Task: estimate the r2SCAN-D4/SMD//B3LYP-D4 result for the aqueous cleavage of the Si-H bond of SiH-H on an edge of a ten-atom cage cut from silicon and capped with H, as on a (100) face (a cluster model of silicon) by HF2⁻ (3 further explicit waters, etchant at 1 mol/L, associative path) (remark: this method missed its lab check).
Answer: Gibbs energy barrier at 25 °C (largest rise from the reactants or any minimum reached first) 77.7 kJ/mol and log10 of the Eyring rate per bond in s⁻¹ (25 °C, 1 mol/L of etchant) -0.8

Task: estimate the RPBE//rev-vdW-DF2 result for the reaction cyclo[CH(CH2CH3)CH2CH2CH2CH2]* → cyclo[C(CH2CH3)CH2CH2CH2CH2]* + H* on Ir(100) (remark: not checked against measurements).
Answer: reaction energy (each species adsorbed separately) 0.28 eV

Task: estimate the HSE06 on r2SCAN geometries result for an O atom (bonded to 2 Ga and 1 Zn; 2.89 Å from the defect) at an O vacancy holding one H (charge -1; as H on metal; the missing O was bonded to 2 Ga and 1 Zn; nearest metals Ga at 1.8 Å, Ga at 1.8 Å, Zn at 2.4 Å, Zn at 3.0 Å and Zn at 3.3 Å) in amorphous GaZnO_x (Ga/Zn = 1/1) (remark: such values missed their lab check; a learned potential made the glass; metals trap two of the electrons).
Answer: quadrupole coupling C_Q of ¹⁷O 4.48 MHz

Task: estimate the DFT-PBEsol result for Ag at the Mo(110)/β-Si3N4(0001) coincidence interface (one solute per 1.05 nm² of interface, lattice-matched at 15:2 surface cells with a 19.5° twist, mismatch strain of 3.6% and 1.5% taken up by Si3N4) (remark: not checked against measurements; an idealized interface, with no sites tried inside the Si3N4).
Answer: segregation energy from a substitutional site in bulk Mo (negative if bound) (most stable site) -1.12 eV

Q: What does RPBE//rev-vdW-DF2 give for the reaction AlH(acac)* → AlH* + acac* on Al/Cu-terminated θ-CuAl2(101) (acac: acetylacetonate) (remark: this method puts whole depositions too far uphill)?
A: The reaction energy (each species adsorbed separately) is 0.19 eV.

Task: estimate the r2SCAN+rVV10 result for the band of the wag of SiH2 bonded to two Si (one mode per cell) at the reacting site after the step Si2H6(g) → Si2H5* + H* (at two neighbouring top atoms (bare Si and bare Si)) on H-terminated Si(111) (apart from the reaction site) (slab model with a cell area of 1.2 nm²) (remark: not checked against measurements; the product may have lower forms).
Answer: infrared intensity (per cell, field normal to the surface) 67 km/mol

Task: estimate the RPBE//rev-vdW-DF2 result for BHCl2(a) → BHCl(a) + Cl(a) on the Rh(100) facet (remark: not checked against measurements).
Answer: reaction energy (each species adsorbed separately) -0.31 eV

Q: What does hybrid DFT (HSE06) give for a N-for-O substitution paired with an Al-for-Hf substitution (NO–AlHf) in orthorhombic HfO2 in Pca2_1 (charge +1, spin 1/2, on the O site with 3 Hf at a mean 2.10 Å, about C1 symmetry, nucleus: O with 1 Al at 1.93 Å and 2 Hf at 2.05 to 2.12 Å, 2.67 Å from the atom with the most spin) (remark: the electron may be partly the host's own)?
A: The isotropic ¹⁷O hyperfine coupling a is -5.28 MHz, the axial ¹⁷O hyperfine coupling b (A∥ = a + 2b) is -3.12 MHz, the quadrupole coupling eQVzz/h of ¹⁷O is 1.90 MHz, the field-gradient asymmetry η is 0.67, the net spin on the atom (in its Voronoi cell) is 0.017 electrons and the net s spin on the atom (in its PAW sphere) is 0.001 electrons.

Task: estimate the rev-vdW-DF2 result for the band of the symmetric Ge-O stretch of OH bonded to Ge (one mode per cell) at the reacting site before the step Ge-O-H* + HfCl4 → Ge-O-HfCl3* + HCl (earlier: GeCl4 binds at O-H and loses Cl as HCl, then H2O replaces the grafted group's Cl with OH, releasing HCl (three times)) on Q³ α-cristobalite SiO2(101) surface (4.9 SiOH nm⁻²) (slab model with a cell area of 1.6 nm²) (remark: not checked against measurements; less sure, as it couples to atoms that were held).
Answer: infrared intensity (per cell, field normal to the surface) 1.6 km/mol

Task: estimate the HSE06 on r2SCAN geometries result for an O atom (bonded to 1 In and 2 Ga; 1.72 Å from the defect) at interstitial H (charge -1; as a hydroxyl; nearest metals Ga at 2.5 Å, In at 2.6 Å, Ga at 2.8 Å, In at 2.9 Å and Ga at 2.9 Å) in amorphous InGaO_x (In/Ga = 1/2) (remark: such values missed their lab check; a learned potential made the glass; metals trap two of the electrons, and in HSE06 such forms are almost never as stable as charge +1; includes a lasting rearrangement of the glass; the sign means little, as η is near 1).
Answer: quadrupole coupling C_Q of ¹⁷O -4.16 MHz

Task: estimate the harmonic transition-state theory on rev-vdW-DF2 result for MoO2I2* dissociation to MoOI2* + O* on O/Mo(321) with an initial coverage of 10.8 O atoms/nm² (periodic surface cell of 1.11 square nanometres) (remark: this method missed its lab check on clean surfaces' barriers; the layer rearranges into a higher form than its reference, and a lower one may exist; it may split as it lands; the barrier may be far too high, as the path may not begin at the reactant's lowest pose; the saddle has no imaginary mode on a rigid slab; may be too fast, as any rise to the separated fragments isn't counted).
Answer: log10 of the forward rate constant in s⁻¹ (200 °C) 1.7, log10 of the forward rate constant in s⁻¹ (300 °C) 3.8 and log10 of the forward rate constant in s⁻¹ (400 °C) 5.2

Q: What does ωB97M-V/SMD//B3LYP-D4 give for the aqueous cleavage of the Si-Ge bond of SiH-Ge at a corner of a ten-atom cage cut from silicon and capped with H, as on a (111) face, with Si elsewhere (a cluster model of SiGe) by F⁻ (microsolvated by 3 extra waters, 1 mol/L etchant, associative route) (remark: this method missed its lab check)?
A: The Gibbs energy of the reactant complex relative to the separated reactants (25 °C) is 31.0 kJ/mol, the Gibbs energy of the first transition state relative to the separated reactants (Si-F forms, 25 °C) is 53.3 kJ/mol, the Gibbs energy of the first intermediate relative to the separated reactants (adduct, 25 °C) is 42.2 kJ/mol, the Gibbs energy of the second intermediate relative to the separated reactants (with the bond broken and a new group on the center, 25 °C) is 64.9 kJ/mol, the Gibbs energy of the third intermediate relative to the separated reactants (with the bond broken and a new group on the center, 25 °C) is 76.0 kJ/mol and the Gibbs energy of the fourth transition state relative to the separated reactants (H transfer, 25 °C) is 91.8 kJ/mol.

Task: estimate the ωB97M-V/SMD//B3LYP-D4 result for the aqueous cleavage of the Si-Ge bond of SiH-Ge at a corner of a ten-atom cage cut from silicon and capped with H, as on a (111) face, with Si elsewhere (a cluster model of SiGe) by water (3 further explicit waters, in pure water, associative path) (remark: this method missed its lab check).
Answer: Gibbs energy of the reactant complex relative to the separated reactants (25 °C) 19.0 kJ/mol, Gibbs energy of the first transition state relative to the separated reactants (Si-O forms and 2 H transfers, 25 °C) 103.9 kJ/mol, Gibbs energy of the first intermediate relative to the separated reactants (adduct, 25 °C) 91.8 kJ/mol, Gibbs energy of the second intermediate relative to the separated reactants (with the bond broken and a new group on the center, 25 °C) 107.0 kJ/mol, Gibbs energy of the third transition state relative to the separated reactants (2 H transfers, 25 °C) 111.6 kJ/mol and Gibbs energy of the product complex relative to the separated reactants (25 °C) -7.1 kJ/mol

Task: estimate the result of a mean-field microkinetic model on r2SCAN+rVV10//rev-vdW-DF2 (worse than guessing on published processes) for thermal ALD of NiAl on Al-terminated NiAl(100) from Ni(EtCp)2, then Al(C2H5)3 (doses: 10 Pa for 2 s then 100 Pa for 10 s, with 5 s purges) (remark: this model missed its lab check; the model has no sink for the precursor's carbon, so any that stays limits growth; the cycles deposit an excess of the co-reactant's metal, with solid C favoured; the co-reactant alone keeps depositing its own metal).
Answer: net Al growth per cycle (200 °C) 2.9 atoms/nm², net Ni growth per cycle (200 °C) 0.026 atoms/nm², net Al growth per cycle (300 °C) 850 atoms/nm², net Ni growth per cycle (300 °C) 0.085 atoms/nm², net Al growth per cycle (400 °C) 480 atoms/nm² and net Ni growth per cycle (400 °C) 0.019 atoms/nm²

Task: estimate the RPBE ΔSCF on r2SCAN+rVV10 geometries result for an N atom (in C8H24N4Ta; bonded to 2 C and Ta, and to Ru of the surface; N-C 1.46 Å, N-Ta 2.32 Å, N-surface Ru 2.15 Å) of reacted Ta(NMe2)5 (split into C8H24N4Ta (on Ru) and C2H6N (on Ru)) on clean (0001) surface of ruthenium (adsorption density 0.99 nm⁻²) (remark: not checked against measurements; other products may be lower).
Answer: core-level N 1s binding-energy shift (relative to N bonded to 2 C and Ta in gaseous Ta(NMe2)5, a mean over 5 such atoms, after adding the adsorbate-free surface's work function) 0.56 eV

Q: What does DD-r2SCAN give for As on Zr's site in monoclinic ZrO2 in P21/c (net spin 1 μB at charge -2 and 0 μB at charge -3) (remark: one charge is never the lowest (negative U); the same atoms are lower as another defect)?
A: The mass-weighted displacement ΔQ between the charge states (-2/-3) is 3.21 amu^½ Å and the largest displacement of an atom between the charge states (-2/-3) is 0.23 Å.

Task: estimate the PBE0-D3(BJ)/SMD//B3LYP-D4 result for OH⁻-induced Ge-H bond rupture in the Ge(SiH3)3-H cluster of SiGe, with N(CH3)4⁺, in water (adduct-free direct pathway, 1 M etchant as a preformed complex, 3 added explicit waters) (remark: this method missed its lab check; no saddle was found, so a constrained structure stands in for it).
Answer: Gibbs energy of the first transition state relative to the separated reactants (Ge-O forms and Ge-H breaks, 25 °C) 121.8 kJ/mol

Q: What does HSE06 at r2SCAN's lattice give for Be on Ga's site next to interstitial Li in β-Ga2O3 in C2/m (charge 0, at a 4-fold site of Ga, Cs symmetry)?
A: The mean distance from Be to 3 O neighbours (for the defect's Be) is 1.567 Å and the bond length Li-O (the shortest at the defect) is 1.780 Å.

Q: What does harmonic transition-state theory on rev-vdW-DF2 give for the reaction HfCp2NCl* → HfCp2N* + Cl* on Hf/N-terminated HfN(100) (remark: this method missed its lab check on barriers)?
A: The log10 of the forward rate constant in s⁻¹ (200 °C) is 3.1, the log10 of the forward rate constant in s⁻¹ (300 °C) is 4.7 and the log10 of the forward rate constant in s⁻¹ (400 °C) is 5.9.

Q: What does r2SCAN+rVV10 with HSE06 band edges give for an Ar interstitial defect (Ar_{i}) in tetragonal GaAlSb2 in P-4m2 (ordered structure, atoms exchanged with the bulk elements) (remark: a lower state may be missing; not checked against measurements)?
A: The formation energy with Fermi level in mid gap is 3.07 eV and the most stable charge with Fermi level in mid gap is 0.00 e.

Q: What does DD-PBE0 on HSE06 geometries give for a Si-for-B substitution paired with a Si-for-B substitution (SiB–SiB) in c-BN (charge +1, spin 1/2, about C2v symmetry, nucleus: N with 2 B at 1.52 Å and 2 Si at 1.71 Å, 1.71 Å from the atom with the most spin)?
A: The isotropic ¹⁴N hyperfine coupling a is 40.4 MHz, the axial ¹⁴N hyperfine coupling b (A∥ = a + 2b) is 4.32 MHz, the quadrupole coupling eQVzz/h of ¹⁴N is -0.93 MHz and the net spin on the atom (in its Voronoi cell) is 0.089 electrons.

Q: What does HISS give for interstitial O near the interface of amorphous HfO2 on amorphous Al2O3 (0.9 Å into the amorphous Al2O3 from interface 2, bonded to 2 O at charge +2, bonded to 2 Al + 2 Hf at charge -2) (remark: one site in one model; a metastable level in HSE06; its depth differs with its charge; the same calculation in HSE06 missed its lab check)?
A: The transition level above valence band of amorphous HfO2 (+2/+1) is 1.63 eV.

Q: What does DD-r2SCAN give for an O-for-Sb substitution (OSb) in GaSb (net spin moment: 1 μB for charge 0, 0 μB for charge -1, metastable defect configuration for charge -1) (remark: one charge is never the lowest (negative U); such values missed their lab check)?
A: The emission width at 0 K (hole capture at charge -1) is 0.13 eV.

Q: What does r2SCAN on r2SCAN+rVV10 geometries give for the reaction Si-H + HBr → Si-Br + H2 of one molecule with one Si-H bond in amorphous Si:H at 10 at.% H concentration (cell composition H12Si108) (single 1.49 Å Si–H bond, a low-TS choice, attacked Si with r(Si–H) = 1.49 Å and r(Si–Si) = 2.37, 2.42, 2.48 Å, leaving H linked to 1 Si) (remark: barely checked against measurements; a learned potential made the glass; other bonds change too; probably about 0.2 eV too low, to judge by coupled cluster on molecules; the highest of 3 saddles; a higher saddle may lie on the way; the gap nearly closes, so one determinant may be unreliable)?
A: The activation barrier (from the molecule's lowest state beside the bond) is 0.47 eV.

Task: estimate the rev-vdW-DF2 result for the reaction Ti(cyclo[CCHCHCHCH])(CH3)2(Cp)* → Ti(CH3)2(Cp)* + cyclo[CCHCHCHCH]* on Si/Ti-terminated C54-TiSi2(131) (axes a < b < c).
Answer: Ti-C distance in the transition state (breaking bond) 3.23 Å, magnitude of the transition state's imaginary frequency (rigid slab) 35 cm-1, net Bader charge on the adsorbate in the transition state -0.71 e and zero-point correction to the forward barrier -0.10 eV

Q: What does PBEsol on HSE06 geometries give for a F-for-O substitution paired with an Al-for-Si substitution (FO–AlSi) in orthorhombic Si2N2O in Cmc2_1 (charge -1, spin 1/2, about C1 symmetry, nucleus: F with 1 Al at 1.84 Å and 1 Si at 1.93 Å, part of the defect, 1.93 Å from the atom with the most spin) (remark: this charge is never the stable one; in a test radical the isotropic part was over 25% off the all-electron value)?
A: The isotropic ¹⁹F hyperfine coupling a is 819 MHz and the axial ¹⁹F hyperfine coupling b (A∥ = a + 2b) is 234 MHz.

Task: estimate the HISS + one-dimensional multiphonon theory with HSE06 coupling result for Fe on Ga's site next to interstitial F in wurtzite GaN in P63mc (net spin 3 μB at charge +1 and 4 μB at charge 0, in a metastable form at charge +1) (remark: the same atoms are lower as another defect; the pair isn't bound at some charges; from an extrapolated curve; near or past the s-wave limit, so it only shows fast capture; such values missed their lab check badly, and real capture can be far faster).
Answer: direct multiphonon capture cross-section at 300 K (hole capture at charge 0) 3.6e-14 cm²

Q: What does PBE0-D3(BJ)/SMD//B3LYP-D4 give for the cleavage of the Ge–O bond by H3PO4 in water for the Ge(OH)3-OSiH3 cluster model of oxidized SiGe (etchant at 1 mol/L, no additional explicit waters, associative path) (remark: this method missed its lab check)?
A: The Gibbs energy barrier at 25 °C (largest rise from the reactants or any minimum reached first) is 42.0 kJ/mol and the log10 of the Eyring rate per bond in s⁻¹ (25 °C, 1 mol/L of etchant) is 5.4.

Task: estimate the DFT (r2SCAN) result for an O vacancy with added F near the interface of monoclinic HfO2(001) on amorphous SiO2 (distance to interface 1 = 0.7 Å, in m-HfO2) (remark: one site in one model; shallow levels aren't counted; its rebonding leaves an atom further out short of a bond).
Answer: stable charge with the Fermi level at the VBM of monoclinic HfO2 1 e and stable charge with the Fermi level at the CBM of monoclinic HfO2 -1 e

Task: estimate the HSE06 (partly with r2SCAN force constants) + T-matrix result for a Sn-for-C substitution (SnC) in 4H-SiC (polytype 4H, site C_h, charge state 0) (remark: not checked against measurements; from a small supercell, whose images affect the defect strongly).
Answer: lowest resonant phonon-scattering frequency (sharp or broad, from the scattering phase shifts) 4.0 THz

Task: estimate the RPBE//rev-vdW-DF2 result for the reaction cyclo[CCCHCHCHCH]* → cyclo[CCCCHCHCH]* + H* on Si-terminated tetragonal WSi2(112) precovered with 14.5 Si per nm² (1.24 nm² cell) (remark: the surface itself rearranges; an adsorbed state may be short-lived; the barrier may be far too high, as the path may not begin at the reactant's lowest pose; the search may have missed a lower arrangement of the layer).
Answer: activation barrier from the adsorbed reactant 2.51 eV

Task: estimate the transition-state theory with Eckart tunneling on PW6B95-D3(BJ)//ωB97X-D3(BJ) result for Rh(CH2CHCH2)(CO)2 + GeH4 → RhH(CO)2 + GeH3CH2CHCH2 (gas-phase ligand exchange) (remark: not checked against measurements).
Answer: log10 of the rate constant in cm³ molecule⁻¹ s⁻¹ (100 °C, high-pressure limit) -24.3, log10 of the rate constant in cm³ molecule⁻¹ s⁻¹ (200 °C, high-pressure limit) -21.9, log10 of the rate constant in cm³ molecule⁻¹ s⁻¹ (300 °C, high-pressure limit) -20.4 and log10 of the rate constant in cm³ molecule⁻¹ s⁻¹ (400 °C, high-pressure limit) -19.4